DFT results

formula; case; method; remark; result
clean C54 TiSi2(001) surface; "surface Si atom (bonded to Si and 4 Ti, and to Ti of the adsorbate; level with the adsorbate-free surface's top heavy atom; one of 2 alike) beside intact adsorbed TiI4, 0.64 nm⁻² coverage"; RPBE ΔSCF on r2SCAN+rVV10 geometries; "its lab check passed, but had no case like this; the thin slab distorts; the surface is metastable, as it has a lower form; partly dissociated, with a bond stretched by over 18%"; "core-level Si 2p3/2 binding energy (from the Fermi level, calibrated to one measured line) 99.15 eV; core-level Si 2p3/2 binding-energy shift (relative to the substrate's own line) 0.07 eV"
monoclinic zirconium(IV) oxide; F_{O}–Ga_{Zr} complex, charge +1, spin 1/2, on the O site with 3 Zr at a mean 2.09 Å, about C1 symmetry, nucleus: O with 1 Ga at 2.12 Å and 2 Zr at 2.30 to 2.33 Å, with the most spin; r2SCAN on HSE06 geometries; "a lower, rearranged state exists; in a test radical the isotropic part was over 25% off the all-electron value"; "isotropic ¹⁷O hyperfine coupling a -96.8 MHz; axial ¹⁷O hyperfine coupling b (A∥ = a + 2b) -119 MHz"
AlN(10-10) with one NH2 adsorbed at each top-layer Al site and one H at each top-layer N site; "surface N atom (bonded to 3 H and Al; donating 2 H bonds to Cl, donating an H bond to N; 0.1 Å above the adsorbate-free surface's top heavy atom) beside the adsorbed product of the step N-H* + TiCl4 → N-TiCl3* + HCl, 1.08 nm⁻² coverage"; r2SCAN ΔSCF on r2SCAN+rVV10 geometries; "its lab check passed, but had no case like this; the product may have lower forms"; "core-level N 1s binding energy (from the vacuum level of the adsorbate-free surface, calibrated to one measured line) 404.09 eV; core-level N 1s binding-energy shift (relative to the substrate's own line) 3.22 eV; initial-state part of the N 1s shift (relative to the substrate's own line) 1.94 eV; final-state (screening) part of the N 1s shift (relative to the substrate's own line) 1.28 eV"
CH3CH(CH3)OH on Ru(0001) precovered with C8H12 (1,5-cyclooctadiene) at 1.3 per nm²; 1.59 nm² cell, cod: 1,5-cyclooctadiene; rev-vdW-DF2; "this method missed its lab check on clean surfaces; the clean surface's cell may differ in width"; change in adsorption energy from the clean surface (positive if weaker) 0.13 eV
fluorinated monoclinic HfO2(001), with 7.6 bridging F per nm²; C atom (bonded to 3 H and C) of intact adsorbed EtSH, coverage 0.95 per nm²; r2SCAN ΔSCF on r2SCAN+rVV10 geometries; "not checked against measurements; one of several forms of this termination; the surface is metastable, as it has a lower form"; "core-level C 1s binding-energy shift (relative to C bonded to 3 H and C in gaseous EtSH) -0.18 eV; initial-state part of the C 1s shift (relative to C bonded to 3 H and C in gaseous EtSH) 0.80 eV; final-state (screening) part of the C 1s shift (relative to C bonded to 3 H and C in gaseous EtSH) -0.98 eV"
isolated Sb adatom on W(110); -; RPBE; not checked against measurements; adsorption energy from the free atom (negative if bound) -4.270 eV
non-crystalline In–Ga–Zn oxide with [In]:[Ga]:[Zn] = 3:2:1; "O atom (bonded to 2 In and 1 Ga; 3.24 Å from the defect) at an O vacancy (charge 0; the missing O was bonded to 3 In; nearest metals In at 1.7 Å, In at 2.0 Å, In at 2.3 Å, Ga at 3.0 Å and Ga at 3.5 Å)"; HSE06 on r2SCAN geometries; "such values missed their lab check; a learned potential made the glass"; quadrupole coupling C_Q of ¹⁷O 6.13 MHz
*(CH3)2NNH2 → *CH3N(CH2)NH2 + *H on CO*-precovered Rh(111), 9.9 CO* nm⁻²; periodic surface cell of 1.01 square nanometres; harmonic transition-state theory on RPBE//rev-vdW-DF2; "the layer rearranges into a higher form than its reference, and a lower one may exist; may be too fast, as any rise to the separated fragments isn't counted; the reactant is unbound in this method, so this means little"; "log10 of the forward rate constant in s⁻¹ (200 °C) 8.0; log10 of the forward rate constant in s⁻¹ (300 °C) 9.1; log10 of the forward rate constant in s⁻¹ (400 °C) 9.9"